Computed values

V_O near the SiO2/Si3N4 interface (z = 4.1 Å into a-SiO2 (z = 0 at interface 2), bonding neighbors: 2 Si) was studied in DFT-HSE06 (remark: one site in one model; a metastable level; this method missed its lab check; includes rebonding), where its optical (vertical) transition level ε_opt(+1→0) with respect to the valence band maximum of amorphous Si3N4 equals 4.20 eV, its lattice relaxation energy following the vertical +1 → 0 transition equals 2.22 eV and its offset ΔQ of the potential energy minima in the configuration coordinate diagram, +1/0 equals 15.4 amu^½ Å.
A Sb–C defect pair (Sb_Si–C_i) in diamond cubic Si [Fd-3m] (charge +2, spin 1/2, about Cs symmetry, nucleus: Si with 4 Si at 2.33 to 2.36 Å, 3.36 Å from the atom with the most spin, mean of 2 alike) was studied in PBEsol on HSE06 geometries (remark: another electronic state than HSE06's; the isotropic part lacks core polarization), where its ²⁹Si isotropic hyperfine coupling constant equals -6.36 MHz and its silicon-29 dipolar hyperfine coupling constant (A∥ − A_iso)/2 equals -2.67 MHz.
An In atom (bonded to 6 O; to 5 O without the defect; 2.74 Å from the defect) at interstitial H (charge +1; as a hydroxyl; nearest metals In at 2.7 Å, Zn at 2.8 Å, In at 2.8 Å, In at 3.1 Å and In at 3.1 Å) in InGaZnO4 quenched into the amorphous state at 270 K ps⁻¹ was studied in DFT-r2SCAN (remark: such values missed their lab check, which had only other elements; a learned potential made the glass; includes a lasting rearrangement of the glass), where its quadrupole coupling constant C_Q of ¹¹⁵In equals 247 MHz and its EFG asymmetry parameter η equals 0.80.
Within DFT-r2SCAN, interstitial H (charge -1; with two electrons trapped on metals) in amorphous ternary oxide containing indium and zinc in a mole ratio of 5 to 1 (remark: not checked against measurements; a learned potential made the glass; without the cell's charged background, about 0.2 eV higher per unit of positive charge; with the core hole its sign may differ; most sites may ionize in a larger cell; most sites include a lasting rearrangement of the glass; most sites are probably less stable than at charge +1) is found to have a site-averaged initial-state chemical shift of the O 1s binding energy (mean for O up to 4 Å from the defect, OH groups excluded, relative to their own defect-free values, 8 defect sites) of -0.07 eV, a minimum over 8 defect sites of the mean initial-state O 1s core-level binding-energy shift of non-hydroxyl O atoms within 4 Å of the defect, relative to the same atoms without the defect of -0.14 eV and an initial-state O 1s binding energy shift (averaged over non-hydroxyl O within 4 Å of the defect, relative to the same atoms in the defect-free structure, maximum of 8 sites) of 0.00 eV.
Within ωB97M-V//ωB97X-D3(BJ), the dissociative attachment of a free electron to SrF2 (gas phase, products SrF⁻ and F) (remark: not checked against measurements) is found to have a thermochemical threshold Eth(0 K) of 5.01 eV.
A substitutional Pt impurity at the Ga site in zinc-blende AsGa (spin state with total moment 2 μB for defect charge +1 and 3 μB for defect charge 0) was studied in DD-r2SCAN (remark: the spin is unsure; such values missed their lab check), where its reorganization energy in charge state +1, from the optimized geometry of charge state 0 equals 0.08 eV, its Huang–Rhys factor for lattice relaxation after the charge-state change 0 → +1, evaluated in charge state +1 equals 5.2, its effective vibrational quantum ħΩ at charge +1 along the generalized coordinate Q between charge states +1 and 0 equals 13 meV, its reorganization energy in charge state 0, from the optimized geometry of charge state +1 equals 0.09 eV, its Huang–Rhys factor for lattice relaxation after the charge-state change +1 → 0, evaluated in charge state 0 equals 5.7 and its effective vibrational quantum ħΩ at charge 0 along the generalized coordinate Q between charge states +1 and 0 equals 14 meV.
The reaction Ru(PhEt)(Et-chd·H)* + H2 → RuH(PhEt)(Et-chd·H)* + H* (with that H on an atom that held the fragment) on methylated amorphous SiO2 (a model of SiOCH), with 2.8 Si-CH3 and 1.4 OH per nm², carrying the product of O-H* + Ru(PhEt)(Et-chd) → O-Ru(PhEt)(Et-chd·H)* (in-plane cell area 1.45 nm², pressure of the gas 10 Pa) was studied in transition-state theory on optB88-vdW//r2SCAN+rVV10 (remark: not checked against measurements; a lower path may exist; one patch of a glass that a learned potential made; the slab may have a lower form), where its base-10 logarithm of the unimolecular rate constant from the adsorbed state in s⁻¹ at 250 °C equals -1.5.
Within r2SCAN+rVV10, Te_S in free-standing monolayer GaS is found to have a favoured charge state q for EF in the middle of the gap of 0.00 e.
Within a mean-field microkinetic model on optB88-vdW//rev-vdW-DF2 (worse than guessing on published processes), thermal ALD of CuAl2 on Al-terminated θ-CuAl2(001) from Cu(dmap)2, then Al(N(CH3)2)3, then H2 (doses: 10 Pa for 2 s then 100 Pa for 10 s then 100 Pa for 10 s, with 5 s purges, dmap: 1-dimethylamino-2-propoxide) (remark: this model missed its lab check; the precursor already loosens a ligand as it lands; the model has no sink for the precursor's carbon, so any that stays limits growth; saturation is unsure, as dense layers rebuild the surface; no growth of CuAl2, with solid C favoured; that may be false, as this functional puts deposition too far uphill; not yet steady) is found to have a net Al gain per ALD cycle at a substrate temperature of 100 °C of -0.045 atoms/nm², a net Cu gain per ALD cycle at a substrate temperature of 100 °C of -0.019 atoms/nm², a net Al gain per ALD cycle at a substrate temperature of 200 °C of 0.00 atoms/nm² and a net Cu gain per ALD cycle at a substrate temperature of 200 °C of 0.023 atoms/nm².
Within transition-state theory on optB88-vdW//r2SCAN+rVV10, the reaction [CH2O]* + Mo(NtBu)2(NMe2)2 → NMe2* + [CH2O]Mo(NtBu)2(NMe2)* (Mo(NtBu)2(NMe2)2 = bis(tert-butylimido)bis(dimethylamido)molybdenum) at a full inhibitor layer of trimethoxy(propyl)silane (bound by Si(nPr)(OMe)3 → SiC5H13O2* + CH2O* + ½ H2; 2.0 per nm²), less one molecule per cell, on clean (110) surface of molybdenum (in-plane cell area 1.54 nm², pressure of the gas 10 Pa) (remark: not checked against measurements; the product can fall back, so it assumes a further step that takes 1 s; with estimated vibrations) is found to have a log10 of the net rate per site in s⁻¹ at 150 °C, ignoring competing reactions of -4.0, a log10 of the net rate per site in s⁻¹ at 250 °C, ignoring competing reactions of -6.3 and a log10 of the net rate per site in s⁻¹ at 350 °C, ignoring competing reactions of -8.4.
a free pair of neutral boron and arsenic atoms (lowest-lying electronic state obtained) was studied in scalar-relativistic r2SCAN, where its energy of the highest occupied orbital at an internuclear distance of 0.1 Å equals -2.54 eV, its energy of the highest occupied orbital at an internuclear distance of 0.125 Å equals -2.59 eV, its energy of the highest occupied orbital at an internuclear distance of 0.15 Å equals -3.08 eV, its energy of the highest occupied orbital at an internuclear distance of 0.2 Å equals -3.40 eV, its energy of the highest occupied orbital at an internuclear distance of 0.25 Å equals -3.34 eV and its energy of the highest occupied orbital at an internuclear distance of 0.3 Å equals -3.29 eV.
the reaction N2H4* → 2 NH2* on Ir(111) precovered with 1.2 (MeCp) per nm² (cell cross-section 1.61 nm^2) was studied in optB88-vdW//rev-vdW-DF2 (remark: not checked against measurements), where its reaction energy with each species adsorbed separately equals -1.09 eV.
the gas-phase dissociation IrCp⁻ → Ir⁻ + Cp was studied in ωB97M-V//ωB97X-D3(BJ) (remark: not checked against measurements), where its dissociation energy D_0 equals 2.59 eV.
Within DFT-r2SCAN, an interstitial Cl atom in cubic AlMo3 [Pm-3n] (lowest-energy site, Cl coordinated by 3 Mo and 2 Al) is found to have a shortest chlorine-molybdenum distance of 2.19 angstrom, a shortest chlorine-aluminum distance of 2.34 angstrom and a distance between the Cl atom and the closest Mo site of the perfect lattice of 1.75 angstrom.
the gas-phase ion-pair formation e⁻ + SnF(NH2)2 → Sn(NH2)2⁺ + F⁻ + e⁻ was studied in B2GP-PLYP-D3(BJ)//ωB97X-D3(BJ) (remark: not checked against measurements), where its thermochemical threshold Eth(0 K) equals 8.15 eV.
Within scalar-relativistic ωB97M-V, a free pair of neutral chlorine and copper atoms (lowest-energy electronic solution found, classical scattering integral over the repulsive part of the pair potential, energy as ECM) (remark: not checked against measurements) is found to have a transport cross-section σtr at E = 100 eV of 2.99 Å², a transport cross-section σtr at E = 300 eV of 1.80 Å², a transport cross-section σtr at E = 1000 eV of 0.963 Å² and a transport cross-section σtr at E = 3000 eV of 0.459 Å².
Within HSE06 on r2SCAN geometries, an O atom (bonded to 2 In and 1 Ga; 2.90 Å from the defect) at an O vacancy (charge +2; the missing O was bonded to 3 In and 1 Ga; nearest metals In at 2.2 Å, In at 2.4 Å, Ga at 2.6 Å, In at 2.8 Å and In at 3.8 Å) in a-In–Ga–Zn–O with cation ratio In:Ga:Zn = 4:1:1 (remark: such values missed their lab check; a learned potential made the glass) is found to have a C_Q(¹⁷O) of 4.14 MHz.
Within transition-state theory with Eckart tunneling on ωB97M-V//ωB97X-D3(BJ), the gas-phase protolysis CoCp(CO)2 + HCl → CoCl(CO)2 + CpH (remark: this method missed its lab check on rates; needs a change of spin, so may be far slower) is found to have a log10 of the per-collision reaction probability at 100 °C for the triplet pathway in the high-pressure limit of -10.6, a log10 of the per-collision reaction probability at 200 °C for the triplet pathway in the high-pressure limit of -9.0, a log10 of the per-collision reaction probability at 300 °C for the triplet pathway in the high-pressure limit of -7.9 and a log10 of the per-collision reaction probability at 400 °C for the triplet pathway in the high-pressure limit of -7.2.
wurtzite-type ZnO containing Sn at 4.17% of cation sites and charge-balancing cation vacancies at 4.17% of cation sites (cell and ions relaxed to zero stress, single Zn44Sn2O48 SQS cell) was studied in r2SCAN+rVV10, where its crystallographic density equals 5.719 g/cm³, its effective frequency of polar phonons polarized perpendicular to c equals 392 1/cm and its effective polar optical phonon frequency parallel to the c axis equals 326 1/cm.
Within DFT-HSE06, a substitutional Ge impurity at the Hf site in hafnon (HfO4Si) (charge -1, spin 1/2, about C2v symmetry, nucleus: Si with 4 O at 1.62 to 1.63 Å, 3.5 Å from the atom with the most spin, mean of 2 alike) (remark: this charge is never the stable one) is found to have an integrated spin magnetization in the atom's Voronoi volume of 0.006 electrons, a site-projected net spin of s character (PAW sphere) of 0.002 electrons, a p-orbital spin population in the atom's PAW sphere of 0.004 electrons and a d contribution to the site's PAW-sphere spin magnetisation of 0.002 electrons.
Within DFT-r2SCAN, Ag diffusion by exchange with a vacancy in trigonal CTa2 [P-3m1] (occupying the Ta lattice site, associated with a missing Ta atom) (remark: not checked against measurements; activation energies built on it missed their lab check) is found to have a barrier to migration parallel to the (001) plane of 3.63 eV, an Em (3D), upper bound of 4.85 eV and a highest saddle-point energy for solute jumps, relative to the most stable solute–vacancy pair of 2.32 eV.
Within r2SCAN+rVV10, the reaction O-H* + Hf(OtBu)4 → O-Hf(OtBu)3* + tBuOH (Hf(OtBu)4 = tetrakis(tert-butoxo)hafnium) at a full inhibitor layer of butanethiol (bound by BuSH + OH* → C4H9S* + H2O; 3.3 per nm²), less one molecule per cell, on a-HfO2 slab with 6.7 surface OH per nm² (simulation cell cross-section 1.19 nm²) (remark: not checked against measurements; an unconfirmed saddle; crowded by its periodic images; one patch of a glass that a learned potential made) is found to have an Ea from the adsorbed state of 0.32 eV.
An O atom (bonded to 3 Ga; to 2 Ga without the defect; 2.97 Å from the defect) at an O vacancy (charge 0; the missing O was bonded to 3 Ga; nearest metals Ga at 1.4 Å, Ga at 1.5 Å, Ga at 2.1 Å, Ga at 3.2 Å and Ga at 3.3 Å) in amorphous Ga-Zn oxide (Ga:Zn = 5:1) was studied in DFT-r2SCAN (remark: not checked against measurements; a learned potential made the glass; with the core hole its sign may differ), where its initial-state oxygen 1s core-electron binding energy minus its mean value in the film without defects equals 0.12 eV and its initial-state ΔBE(O 1s) vs. the same atom without the defect equals 1.20 eV.
Within HSE06 on r2SCAN geometries, an O atom (neighbours Zn at 1.96 Å (which has 3 O), Zn at 1.99 Å (4 O), Zn at 2.03 Å (4 O), Zn at 2.28 Å (5 O); 6.05 Å from the defect) at an O vacancy holding one H (charge 0; as H on metal; the missing O was bonded to 1 In and 2 Zn; nearest metals Zn at 1.8 Å, In at 2.2 Å, Zn at 2.5 Å, Zn at 2.8 Å and Zn at 3.0 Å) in a-In–Ga–Zn–O with cation ratio In:Ga:Zn = 1:3:6 (remark: a learned potential made the glass; it may ionize in a larger cell; this form is never the stable one in HSE06) is found to have a spin-up minus spin-down s-electron count in the atomic PAW sphere of 0.005 electrons and a p-orbital spin population in the atom's PAW sphere of 0.030 electrons.
lanthanum-doped Hf0.5Zr0.5O2, monoclinic P21/c polymorph, 6.25% cation-site substitution, 1.56% of O sites vacant as compensation (εxx = εyy = -3% referred to the polar phase's (111) plane, this phase's own lowest-energy orientation, one SQS realization, Hf15Zr15La2O63) was studied in r2SCAN+rVV10, where its average Z*_Born(La) equals 4.33 e, its average Z*_Born(Hf) equals 5.19 e, its average Z*_Born(Zr) equals 5.25 e and its average Z*_Born(O) equals -2.62 e.
Within LAK on r2SCAN geometries, InGaZnO4 (R3m) with Zr on 6.25% of the Ga sites (7.7×10²⁰ cm⁻³) (crystal with Ga and Zn in separate layers, periodic array of neutral dopants, at the undoped r2SCAN lattice, no spin-orbit coupling) (remark: not checked against measurements) is found to have a rigid-band EF − E_CBM of the pure host at equal electron concentration of 0.971 eV and a DOS(EF) of the pristine host under equivalent rigid-band electron doping of 1.5e+21 per eV per cm³.
wurtzite AlN with Si on 6.25% of the cation sites and compensating vacancies on 2.08% of the cation sites ((0001) film at +3% biaxial strain, one quasi-random Al44Si3N48 cell, single domain) was studied in DFT-r2SCAN (remark: not checked against measurements), where its C11 equals 341 GPa, its C12 equals 91 GPa, its C13 equals 99 GPa, its C33 equals 287 GPa and its C44 equals 128 GPa.
Within TASK, Al_Ga with an additional F near the a-SiO2/a-InGaZnO4 interface, model 2 (6.4 angstroms inside the InGaZnO4 (amorphous) from interface 1) (remark: one site in one model; the glass itself may hold the carrier; the passivant doesn't stay bonded at the defect; includes a wider rearrangement of the stack; its depth differs with its charge; the same calculation in HSE06 missed its lab check) is found to have an Et − Ev (+2/-1), a-InGaZnO4 of 0.29 eV and an Et − Ev (+1/-1), a-InGaZnO4 of 0.25 eV.
Within r2SCAN-D4//ωB97X-D3(BJ), the gas-phase dissociative electron attachment e⁻ + Si(NH2)(NMe2) → Si(NH2) + NMe2⁻ (remark: not checked against measurements) is found to have a thermochemical threshold Eth(0 K) of 3.07 eV.
the gas-phase reaction Mo(MeCp)(CO)2(NO) → Mo(MeCp)(CO)(NO) + CO was studied in a collision-limit estimate on ωB97M(2)//PBE0-D3(BJ) (remark: not checked against measurements), where its upper bound on log10(k∞/s⁻¹) at 200 °C equals -5.1, its upper bound on log10(k∞/s⁻¹) at 300 °C equals -1.0 and its upper bound on log10(k∞/s⁻¹) at 400 °C equals 1.8.
Within DFT-PBEsol, the antipolar Pbca phase of Hf0.5Zr0.5O2 with 9.38% Si substitution on the cation sublattice (cell and ions relaxed to zero stress, single Zr15Hf14Si3O64 SQS cell) (remark: not checked against measurements) is found to have a smallest pseudocubic lattice constant of 4.982 angstrom, a median of the three pseudocubic lattice parameters of 5.065 angstrom and a longest cell edge in the pseudocubic setting of 5.177 angstrom.
the polar Pca2₁ phase of ZrO2 with 6.25 cat.% Al and compensating vacancies on 1.56% of O sites ((111) film, +1% biaxial strain, one Zr30Al2O63 SQS, lowest-barrier unconstrained switching path found, 32 f.u.) was studied in HSE06 on r2SCAN+rVV10 geometries (remark: not checked against measurements), where its energy barrier to polarisation reversal, ΔEb equals 22.9 meV per formula unit.